DFT results

According to RPBE//r2SCAN+rVV10, the etch step (*N)2(*NH)Zr(NH2) + HF(g) → (*N)2(*NH)ZrF + NH3(g) (HF replacing NH2; Zr in place of the reacting Si atom; the site also has a dative bond to *NH) on β-Si3N4(0001) with 6.0 NH2 and 6.0 NH per nm² (1.50 nm² cell) (remark: r2SCAN+rVV10 missed its lab check on barriers; a barrierless path may exist; a higher saddle may lie on the way; the saddle covers only a later part of the step; the saddle covers only part of the step; the saddle may be that of another motion) has a reverse barrier from the adsorbed products of 0.27 eV.
At the HSE06-D3(BJ)//r2SCAN+rVV10 with a ωB97M-V cluster correction level, the etch step (*Si)SiF3 + HF(g) + H2O(g) → *SiH + H2O(g) + SiF4(g) (HF breaking the last Si-Si back bond, with H2O as the proton's relay; once the site has reacted with 2 HF) on hydrogen-passivated Si0.5Ge0.5(100)-2×1 surface with a single H bonded to every dimer atom (at the Si that starts bonded to F at 1.58, F at 1.59, F at 1.59 and Si at 2.33 Å, whose 2.33 Å bond breaks, 1.22 nm² cell) (remark: r2SCAN+rVV10 missed its lab check on barriers; a higher saddle may lie on the way; may include the relief of strain in an etched pit; one random arrangement of the alloy; the saddle covers only a later part of the step; the saddle covers only part of the step) shows a reverse barrier from the adsorbed products of 2.98 eV.
According to HISS, a Si dangling bond with mixed back-bonding (two C, one N) near nitrided-SiO2-covered 4H-SiC(11-20) (0.6 Å into the 4H-SiC from interface 1, total charge 0, reaction: Si• + HCl → Si-Cl + H) (remark: one path at one site in one model; the products have a lower arrangement; not checked against measurements) has an activation energy for the reverse reaction, E_a,r of 0.40 eV.
According to HSE06, an O vacancy near the interface of amorphous Al2O3 on amorphous In3GaZn2O8 (6.6 Å into the amorphous In3GaZn2O8 from interface 2, total charge 0, reaction: the O vacancy + H2 → 2 H on its cations) (remark: one path at one site in one model; the H2 is bound to the site; an end point may not be fully relaxed; may include a change elsewhere in the stack; more than one step, with one saddle converged; not checked against measurements) has an activation energy for the reverse reaction, E_a,r of 1.17 eV.
At the HSE06 level, a regular Si-O bond near the interface of SiO2 on Si0.5Ge0.5(001) strained to Si (0.6 Å into the Si0.5Ge0.5 from interface 1, total charge 0, reaction: Si-O + H2 → Si-H + H-O) (remark: one path at one site in one model; not checked against measurements) shows an activation energy for the reverse reaction, E_a,r of 0.75 eV.
According to rev-vdW-DF2//r2SCAN+rVV10, the etch step *AlCl + *OH + HCl(g) → *AlCl-Cl + H2O(g) (HCl turning OH into H2O) on chlorinated α-Al2O3(0001), with 5.1 terminal Cl and 5.1 bridging OH per nm² (1.37 nm² cell) (remark: not checked against measurements; the product is barely a minimum) has a reverse barrier from the adsorbed products of 0.00 eV.
At the HSE06 level, an ordinary bond between two Si atoms near the SiO2/Si(001) boundary in model 3 (1.6 Å into the Si from interface 1, total charge +1, reaction: Si-H-Si → Si-Si + H on a nearby anion) (remark: one path at one site in one model; the products have a lower arrangement; not checked against measurements) shows an activation energy for the reverse reaction, E_a,r of 0.91 eV and a ΔE = E_final − E_initial of 0.55 eV.
According to r2SCAN+rVV10, the etch step CCl4(g) → CCl3 (on 2 Re) + Cl (on 3 Re), where the CCl3 is held only through its Cl, with no bond from its C to the surface (CCl4 breaking its C-Cl bond) on pristine Re(0001) surface (1.05 nm² cell) (remark: not checked against measurements; a far lower form of the product probably exists) has a backward reaction barrier of 0.97 eV.
At the RPBE//r2SCAN+rVV10 level, the etch step (*Si)3Si(OH) + HCl(g) → (*Si)3SiCl + H2O(g) (HCl replacing OH) on OH-passivated Si(111) with one OH per outermost Si atom (1.15 nm² cell) (remark: r2SCAN+rVV10 missed its lab check on barriers; a higher saddle may lie on the way; a lower path may exist; the saddle covers only a later part of the step; the saddle covers only part of the step) shows a reverse barrier from the adsorbed products of 0.61 eV.
At the r2SCAN+rVV10 level, a dangling bond on an N atom bonded to two Si, near the Si2N2O–Si(001) interface (4.6 Å into the amorphous Si2N2O from interface 1, total charge 0, reaction: N• + H2 → N-H + H) (remark: one path at one site in one model; not checked against measurements) shows an activation energy for the reverse reaction, E_a,r of 0.44 eV.
According to RPBE, an O vacancy near the interface of orthorhombic Hf0.5Zr0.5O2(100) on amorphous SiO2 (1.8 Å into the amorphous SiO2 from interface 1, total charge 0, reaction: Si-Si + a free H atom → Si• + H-Si, or a bridge of H) (remark: one path at one site in one model; an end point may not be fully relaxed; may include a change elsewhere in the stack; more than one step, with one saddle converged; the path dips below its end; not checked against measurements) has an activation energy for the reverse reaction, E_a,r of 0.19 eV.
At the r2SCAN+rVV10 level, a Ga dangling bond back-bonded to three N atoms near the interface of SiO2 on the polar faces of GaN (0.7 Å into the GaN from interface 1, the Ga face, (0001), of GaN against SiO2, total charge 0, reaction: Ga• + H2 → Ga-H + H) (remark: one path at one site in one model; the released atom ends up bonded, not free; not checked against measurements) shows an activation energy for the reverse reaction, E_a,r of 0.62 eV.